cristobalite-type boron phosphate was studied in r2SCAN, where its n (E ⊥ c) equals 1.588 and its refractive index nc (E ∥ c) equals 1.595. Measurements on it find a refractive index of 1.5947 (cristobalite type, at 589 nm, in the basal plane) and a refractive index of 1.6013 (cristobalite type, at 589 nm, along c).
CaAl2SiO6 [C2] was studied in r2SCAN, where its refractive index for light polarized at θ = 67° from z and φ = 180° from x equals 1.712, its refractive index for light polarized along the b axis equals 1.722 and its refractive index for light polarized at θ = 23° from z and φ = 0° from x equals 1.746. Measurements on CaAl2SiO6 (clinopyroxene, C2/c) find a refractive index of 1.735 (at 589 nm, greatest principal value).
Within r2SCAN, beta-LaSc3(BO3)4 [R32] is found to have a n (E ⊥ c) of 1.899 and a refractive index nc (E ∥ c) of 1.812. Measurements on LaSc3(BO3)4 (phase not stated) find a refractive index of 1.8272 (single crystal, at 1000 nm, along y) and a refractive index of 1.828 (single crystal, at 1000 nm, along x).
Within r2SCAN, ordered Mg0.5Cd0.5Te [P3m1] is found to have a n (E ⊥ c) of 2.454 and a refractive index nc (E ∥ c) of 2.451.
NaGaSiO4 [P63] was studied in r2SCAN, where its n (E ⊥ c) equals 1.609 and its refractive index nc (E ∥ c) equals 1.591.
Within r2SCAN, BaSi6N8 [Imm2] is found to have a n (E ∥ a) of 2.080, a refractive index for light polarized along the b axis of 2.102 and a refractive index nc (E ∥ c) of 2.130.
Ag2SiTe3 [Cmc21] was studied in r2SCAN and r2SCAN+rVV10, where its n (E ∥ a) equals 3.122, its refractive index for light polarized along the b axis equals 3.090 and its refractive index nc (E ∥ c) equals 3.350.
Within r2SCAN, selenium monosulfide [C2] is found to have a refractive index for light polarized at θ = 82° from z and φ = 180° from x of 2.241, a refractive index for light polarized along the b axis of 2.322 and a refractive index for light polarized at θ = 8° from z and φ = 0° from x of 2.956.
Within r2SCAN, Ca3In2O6 [Pmc21] is found to have a n (E ∥ a) of 2.007, a refractive index for light polarized along the b axis of 1.961 and a refractive index nc (E ∥ c) of 1.958.
Within r2SCAN and r2SCAN+rVV10, AgAlGeTe4 [I-4] is found to have a n (E ⊥ c) of 3.177 and a refractive index nc (E ∥ c) of 3.220.
rubidium pentasulfide [P212121] was studied in r2SCAN, where its n (E ∥ a) equals 2.067, its refractive index for light polarized along the b axis equals 1.928 and its refractive index nc (E ∥ c) equals 1.954.
Within r2SCAN, 10H-SiC [P3m1] is found to have a n (E ⊥ c) of 2.557 and a refractive index nc (E ∥ c) of 2.600. Experiment gives SiC (hexagonal moissanite, P63mc) a refractive index of 2.691 (single crystal, at 589 nm, along c). Experiment gives SiC (hexagonal, P63mc) a refractive index of 2.65 (at 589 nm, in the basal plane, 298 K).